Simulation summary

1. KCrVO6 (space group P21): r²SCAN+rVV10 heat of formation -2.22 eV per atom
2. Pb7Cu2O8Br2 (space group Cm): r²SCAN+rVV10 cell volume per atom 20.2 Å3/atom
3. LiFeMo3Cl12 (space group No. 149): r²SCAN+U+rVV10 maximum atomic magnetic moment μ_max 3.59 μ_B, μ_0M 0.03 T, E(lowest non-FM order) − E(FM) -76 meV per magnetic atom
4. Mn7O12 (space group Im-3): r²SCAN+U maximum atomic magnetic moment μ_max 3.38 μ_B, μ_0M 1.53 T, magnitude of the spin polarization at the Fermi level 100 %, E(lowest non-FM order) − E(FM) 17 meV per magnetic atom